Compound; System; Theory; Remark; Result
α-cristobalite SiO₂(101) surface with a coverage of 4.9 F/nm²; "etch step (*O)2SiF2 + CF2(g) → (*O)SiF2-CF2-*O (CF2 inserting into the Si-O back bond; once the site has reacted with 1 HF), 1.63 nm² cell"; RPBE//r2SCAN+rVV10; r2SCAN+rVV10 missed its lab check on barriers; "barrier height ΔE‡ above the adsorbed pre-reaction complex 0.71 eV; transition-state energy relative to the separated reactants 0.79 eV; reverse activation energy 0.96 eV; ΔE‡_overall (maximum of Ej − Ei with state j after state i) 0.79 eV"
Si(110), with one H on each top Si atom; "etch step (*Si)(*SiH)SiF2 + HF(g) + H2O(g) → (*Si)SiF3 + *SiH2 + H2O(g) (HF breaking the Si-Si chain bond, with H2O as the proton's relay; once the site has reacted with 1 HF), 1.25 nm² cell"; HSE06-D3(BJ)//r2SCAN+rVV10 with a ωB97M-V cluster correction; "r2SCAN+rVV10 missed its lab check on barriers; a lower path may exist"; "barrier height ΔE‡ above the adsorbed pre-reaction complex 1.58 eV; transition-state energy relative to the separated reactants 0.84 eV; backward barrier from the surface-bound products 1.75 eV"